Simulation summary

With rev-vdW-DF2//r²SCAN+rVV10, we obtain for the reaction O-Zr(NEtMe)(OH)2* + H2O → O-Zr(OH)3* + HNEtMe (co-reactant's ligand exchange; following O-H* + Zr(NEtMe)4 → O-Zr(NEtMe)3* + HNEtMe and then O-Zr(NEtMe)3* + H2O → O-Zr(NEtMe)2(OH)* + HNEtMe and then O-Zr(NEtMe)2(OH)* + H2O → O-Zr(NEtMe)(OH)2* + HNEtMe; the grafted Zr is bonded to one O and one OH of the surface) on α-cristobalite SiO₂(101) slab with 4.9 single Si–OH groups per square nanometer of surface (simulation cell of area 1.63 nm²) (remark: not checked against measurements) an energy of adsorption of the unreacted species (exothermic taken as negative) of -0.63 eV, an energy of the separated products relative to the separated reactants of -0.52 eV, an energy of reaction with all products still adsorbed, relative to the isolated reactants of -1.51 eV and an energy of desorption of the volatile reaction product of 0.99 eV.

With rev-vdW-DF2//r²SCAN+rVV10, we obtain for the etch step (*Ge)(*GeH)2GeH + NH3(g) → (*GeH)2GeH(NH2) + *GeH (NH3 breaking the Ge-Ge back bond) on H-terminated Ge(110) (one H per surface Ge atom) (in-plane cell area of 1.36 nm²) (remark: not checked against measurements) an adsorption energy of the pre-reaction complex (negative if exothermic) of -0.16 eV, an energy of reaction (infinitely separated reactants to product) of 0.81 eV and an E(product) − E(separated reactants) at the best site found of 0.74 eV.

With HSE06-D3(BJ)//r²SCAN+rVV10 with a CCSD(T) cluster correction, we obtain for the etch step (*Si)GeH2Cl + H2O(g) → *SiH + GeH2Cl(OH)(g) (H2O breaking the last Ge-Si back bond) on H-terminated Si(111) (one H per surface Si atom) (in-plane cell area of 1.15 nm²) (remark: not checked against measurements) an adsorption energy of the pre-reaction complex (negative if exothermic) of -0.21 eV, an energy of the separated products relative to the separated reactants of 0.36 eV, a reaction energy ΔE_r (free reactants to adsorbed products, desorption excluded) of 0.11 eV and an E_des of the gaseous product of 0.25 eV.